Computed values

aqueous cleavage of the Si-O bond of Si(CH2Cl)(OH)2-OSiH3 (a cluster model of a low-k film or a silane's monolayer) by HF with H3O⁺, with 3 extra water molecules treated explicitly, 1 mol L⁻¹ preassembled etchant, via an associative pathway / LC-ωPBE-D3(BJ)/SMD//B3LYP-D4 (remark: this method missed its lab check; in ωB97M-V/SMD it lies below a neighboring minimum, so is no barrier from that side) / Gibbs free energy of the second transition state (H transfer) relative to the separated reactants at 25 °C: 43.7 kJ/mol
chlorinated α-Al2O3(0001), with 5.1 terminal Cl and 5.1 bridging OH per nm², surface Al atom (bonded to 3 O and Cl; 2.1 Å below the surface's top heavy atom; one of 7 alike) / r²SCAN ΔSCF on r²SCAN+rVV10 geometries (remark: its lab check passed, but had no case like this) / XPS chemical shift of Al 2p3/2 from the substrate component: -0.14 eV / initial-state contribution to the Al 2p3/2 core-level shift relative to the substrate peak: -0.40 eV / relaxation contribution to the Al 2p3/2 chemical shift with respect to the substrate peak: 0.26 eV